When HgCd₂O₃ (space group R3̄m, no. 166) is calculated with DFT (PBEsol), the average DOS within approximately ±0.4 eV of the Fermi level is 0.221 states/eV per atom. When Se substituting for Mo in MoP2 (space group Cmc21) (1 in 12) is calculated with SG4, the average DOS within approximately ±0.4 eV of the Fermi level is 0.203 states/eV per atom. We ran DFT (r2SCAN) on a neutral Pd vacancy in PdCuAl2 (space group P4/mmm) (32-atom cell) and found that its average DOS within approximately ±0.4 eV of the Fermi level is 0.208 states/eV per atom. We ran AM05 on a neutral aluminum-on-chromium antisite in Al₇Cr (space group Fm3̄m, no. 225) (32-atom simulation cell) and found that its average DOS within approximately ±0.4 eV of the Fermi level is 0.473 states/eV per atom, its spin polarisation in the vicinity of the Fermi level is -4.00 %, its total magnetic moment per cell is 8.957 μ_B and its highest spin moment of any atom is 2.784 μ_B. When Ti₂ScBa₃O₉ (space group P3̄m1, no. 164) is calculated with DFT (PBEsol), the average DOS within approximately ±0.4 eV of the Fermi level is 0.554 states/eV per atom, the spin polarisation in the vicinity of the Fermi level is -13.98 % and the highest spin moment of any atom is 0.083 μ_B. When antimony-site silicon in PtCaSb (space group Pnma, no. 62) (1/8 substitution) is calculated with vdW-DF, the average DOS within approximately ±0.4 eV of the Fermi level is 0.394 states/eV per atom. When P substituting for As in Sr2Ru2As2N (space group C2/m) (1 in 8) is calculated with DFT (r2SCAN), the average DOS within approximately ±0.4 eV of the Fermi level is 0.473 states/eV per atom. We ran HSE06+D3(BJ) on 2H-niobium diselenide and found that its average DOS within approximately ±0.4 eV of the Fermi level is 0.610 states/eV per atom. We ran hybrid DFT (HSE06) on Ti5Nb2Au (space group I4/mmm) and found that its average DOS within approximately ±0.4 eV of the Fermi level is 0.997 states/eV per atom. When a neutral gold-on-nickel antisite in Zn₄Cu₂AuNi (space group R3̄m, no. 166) (32-atom simulation cell) is calculated with SG4, the average DOS within approximately ±0.4 eV of the Fermi level is 0.281 states/eV per atom. When Sc₂Te (space group I4/mmm, no. 139) is calculated with hybrid DFT (HSE06), the average DOS within approximately ±0.4 eV of the Fermi level is 0.706 states/eV per atom. We ran DFT (LDA) on tantalum-site molybdenum (site 3 of 3) in TiTa₆C₇ (space group R3̄m, no. 166) (Mo doping level: 16.7%) and found that its average DOS within approximately ±0.4 eV of the Fermi level is 0.359 states/eV per atom. When a neutral missing platinum atom (site 1 of 4) in Ga₂Pt₉Ta (space group P4/mmm, no. 123) (24-atom simulation cell) is calculated with DFT (r2SCAN), the average DOS within approximately ±0.4 eV of the Fermi level is 0.413 states/eV per atom. We ran DFT (PBEsol) on lacunar spinel GaMo₄S₈ (space group F4̄3m, no. 216) and found that its average DOS within approximately ±0.4 eV of the Fermi level is 0.520 states/eV per atom. We ran DFT (r2SCAN) on Sn substituting for Mg (site 2 of 3) in Mg7In (space group P-6m2) (1.59% Sn) and found that its average DOS within approximately ±0.4 eV of the Fermi level is 0.392 states/eV per atom. We ran hybrid DFT (HSE06) on a neutral missing platinum atom (site 1 of 4) in Ni₃Pt₄CoSi₈ (space group Pm, no. 6) (32-atom simulation cell) and found that its average DOS within approximately ±0.4 eV of the Fermi level is 0.191 states/eV per atom.